| formula | space group | system | theory | remark | result |
|---|---|---|---|---|---|
| reaction RhCp(CO)2* → Rh(CO)2* + (Cp)* on Rh(211) precovered with 1.7 (Cp) per nm² | - | 1.78 nm² cell | rev-vdW-DF2 | the layer rearranges into a higher form than its reference, and a lower one may exist; the search may have missed a lower arrangement of the layer | d(Rh–C) at the transition state for the bond being cleaved 3.25 Å; abs(ν_imag) at the TS, rigid slab 78 cm⁻¹; net atomic Bader charges summed over the adsorbate in the transition state -0.62 e; ZPE(TS) − ZPE(reactant state) -0.01 eV |
| monoclinic ZrO2 | P2_1/c, no. 14 | Ta atom occupying a Zr lattice site complexed with a Ga atom occupying a Zr lattice site, charge +1, spin 1/2, about C1 symmetry, nucleus: O with 1 Ga at 1.91 Å and 2 Zr at 2.04 to 2.15 Å, 2.74 Å from the atom with the most spin | hybrid DFT (HSE06) | a lower, rearranged state exists | p-orbital spin population in the atom's PAW sphere 0.019 electrons |
| amorphous Al2O3 with 7.2 F per nm² | - | O atom (bonded to H and C; donating an H bond to O) of intact adsorbed hexafluoroacetylacetone (enol), coverage 0.90 per nm² | r²SCAN+rVV10 | one small patch, and a learned potential made the glass; the surface is metastable, as it has a lower form | d_O-H 1.01 Å; d_O-C 1.28 Å; H···O hydrogen-bond length (as donor) 1.66 Å; Δz above the uppermost heavy atom of the adsorbate-free surface -0.1 Å |
| clean monoclinic HfO2(-111) slab | - | C atom (bonded to 3 H and N; C-N 1.45 Å; one of 7 alike) of intact adsorbed Zr(NMe2)4, coverage 0.76 per nm² | r²SCAN on r²SCAN+rVV10 geometries | - | net Bader charge of the carbon atom in the ground state 0.39 e; q_Bader(C) with the core hole (hole charge included) -0.75 e; adsorbate's uptake of Bader electrons in response to core ionisation (overstates the charge transfer) 0.16; difference between the highest and lowest initial-state C 1s shifts of like atoms 0.23 eV |
| V_O defect in the vicinity of the polar-face 4H-SiC/nitrided SiO2 interface | - | 5.6 Å into the amorphous SiO2 from interface 1, the Si face, (0001), of 4H-SiC against nitrided SiO2, total charge +1, reaction: Si-H-Si → Si-Si + H on a nearby anion | hybrid DFT (HSE06) | one path at one site in one model; not checked against measurements | forward reaction barrier 2.54 eV; reverse reaction barrier 2.06 eV; total-energy change from initial to final state 0.47 eV |
| α-cristobalite SiO2(101) with 4.9 single silanols per nm² | - | band of the symmetric Ru-C stretch of CH bonded to two C and Ru (mixed with the skeletal bend at Ru bonded to seven C and O; one mode per cell) at the reacting site before the step O-Ru(C5H5)(CO)2* + H2O → O-Ru(OH)(CO)2* + CpH (earlier: RuCpEt(CO)2 binds at O-H and loses Et as C2H6), 1.6 nm² cell | DFT (PBEsol) | such values missed their lab check in r2SCAN+rVV10; less sure, as it couples to atoms that were held | band position (harmonic approximation) 313 cm⁻¹ |
| amorphous In-Zn-O with In:Zn = 5:1 | - | O atom (neighbours In at 2.12 Å (which has 5 O), In at 2.19 Å (4 O), In at 2.33 Å (5 O), Zn at 2.37 Å (4 O); 2.43 Å from the defect) at an O vacancy (charge +2; the missing O was bonded to 3 In; nearest metals In at 2.3 Å, In at 2.5 Å, In at 2.8 Å, In at 3.2 Å and In at 3.2 Å), 1 eV broadening, energy scale calibrated to ZnO's measured peak | r²SCAN with a full core hole | such values missed their lab check; a learned potential made the glass | O K-edge absorption threshold (taken at a cross-section of 0.25 Mb) 531.27 eV; normalized first moment of the O K-edge XAS spectrum over 528–548 eV 537.76 eV; position of the 1st of 2 absorption peaks at the O K edge 532.5 eV; O K-edge XAS peak position (peak 2 of 2) 543.9 eV |
| interstitial H in amorphous InGaZnO4 of low density (5.24 g/cm³) | - | 168-atom sample no. 1 | DD-PBE0 + transition-state theory with r²SCAN prefactors | a learned potential made the glass; the activation energy is too high, to judge by measurements | lg(D_0 / cm² s⁻¹), charge state +1, Arrhenius fit over 100–400 °C -1.0 |
| oxygen-vacancy–nitrogen complex near the amorphous HfO2/amorphous SiO2 interface (model no. 2) | - | 1.0 Å into the amorphous HfO2 from interface 1 | hybrid DFT (HSE06) | one site in one model; a metastable level; includes a wider rearrangement of the stack; an unsure charge correction; this method missed its lab check | defect level (+4/+3) above E_V of a-HfO2 2.08 eV |
| wurtzite AlN | P63mc | Re on Al's site, net spin 1 μB at charge +1 and 0 μB at charge 0 | HISS | - | ΔQ in the one-dimensional configuration coordinate diagram (+1/0) 1.83 amu^½ Å; max. atomic displacement, +1/0 0.12 Å |
| Ge(001)-(2×1) slab with the remaining surface sites passivated by hydrogen | - | band of the umbrella of GeH3 bonded to Ge (2 modes per cell) at the reacting site after the step Ge2H6(g) → GeH3* + GeH3* (at the two atoms of one dimer (bare Ge and bare Ge)), 2.6 nm² cell | DFT (PBEsol) | not checked against measurements; the product may have lower forms; rough, from few k-points | IR intensity per cell summed over both in-plane directions 300 km/mol |
| Al(dmap)Cl2 adsorbed on Al-terminated Ni2Al3(10-11) | - | dmap: 1-dimethylamino-2-propoxide | detailed balance with unit sticking on RPBE//rev-vdW-DF2 | the same calculation in rev-vdW-DF2 missed its lab check on binding energies | log₁₀ of the desorption rate coefficient in s⁻¹ at 200 °C 11.2; log₁₀ of the desorption rate coefficient in s⁻¹ at 300 °C 12.3; log₁₀ of the desorption rate coefficient in s⁻¹ at 400 °C 13.1 |